Simulation summary

Fe4Co [C2/m] | r2SCAN | imaginary part of the dielectric constant due to interband transitions at 3 eV: 16 | imaginary part of the dielectric constant due to interband transitions at 5 eV: 6.0
HfAsTe [Immm] | r2SCAN | density of states at the Fermi level: 0.12 per eV per atom
NbFeGa [Imma] | r2SCAN | atomic volume: 14.4 Å3/atom
C30H28N2O14Zn3 [P-1] | r2SCAN+rVV10 | number of 2p electrons per nitrogen atom in filled states: 3.0 | DOS-weighted average of E − E_VBM over occupied N 2p states: -6.38 eV | number of 1s electrons per hydrogen atom in filled states: 0.6 | DOS-weighted average of E − E_VBM over occupied H 1s states: -6.00 eV | number of 3d electrons per zinc atom in filled states: 10 | DOS-weighted average of E − E_VBM over occupied Zn 3d states: -4.60 eV
TaGeSi [P3212] | r2SCAN | avg. Bader charge (Ta): 1.00 e | avg. Bader charge (Ge): -0.54 e | avg. Bader charge (Si): -0.46 e
Nb3V8Al [P3m1] | r2SCAN | unscreened Drude plasma frequency ħω_p: 2.69 eV | minimum unscreened plasma energy over polarizations: 1.55 eV | lowest plasmon frequency: 19.74 eV | plasmonic FOM (−Re ε/Im ε) at 633 nm: 0.01 | solar absorptance at zero transmittance: 36 % | luminous transmittance of a 10 nm thick film: 14 %
CdICl2 [P-1] | r2SCAN+rVV10 shifted to the HSE06 gap | calculated absorption threshold measured from the band-gap energy: 0.01 eV | photon energy at which the direct absorption coefficient reaches 10 μm⁻¹: 2.84 eV | direct optical absorption coefficient α at λ = 589 nm: 2.8 per μm | ideal solar conversion efficiency of a 0.5 micron thick PV cell without phonon-assisted absorption: 30.6 %
Nb2FeB2 [Cmmm] | r2SCAN | mean Nb Bader volume: 12.8 Å^3 | mean Fe Bader volume: 13.7 Å^3 | mean B Bader volume: 9.2 Å^3
Sc2NbGa3 [Cmmm] | r2SCAN | plasma energy ħω_p: 3.88 eV | √⟨v_F²⟩: 4.21 ×10⁵ m/s | ρ0 × λ: 15.4 ×10⁻¹⁶ Ω m² | plasma frequency along the direction where it is lowest: 3.01 eV | highest plasma frequency ωp in any direction: 4.39 eV | resistivity–mean free path product along the best axis: 11.8 ×10⁻¹⁶ Ω m²
Pd3Pt2In [P21/m] | r2SCAN | mean Pd Bader volume: 15.2 Å^3 | mean Pt Bader volume: 17.6 Å^3 | mean In Bader volume: 13.6 Å^3
SrLaPdAg [Amm2] | r2SCAN | number of 5d electrons per lanthanum atom in filled states: 2.2 | mean energy of the filled lanthanum 5d states measured from the Fermi level: -1.85 eV | number of 4f electrons per lanthanum atom in filled states: 0.1 | mean energy of the filled lanthanum 4f states measured from the Fermi level: -1.93 eV | number of 4d electrons per palladium atom in filled states: 9.4 | mean energy of the filled palladium 4d states measured from the Fermi level: -3.04 eV
chromium antimony trisulfide [P21/m] | r2SCAN+rVV10 shifted to the HSE06 gap | n(589 nm) at 32° from c: 3.59 | index of refraction at 31° to the a-axis for a wavelength of 589 nm: 3.69 | refractive index along the b axis at 589 nm: 3.72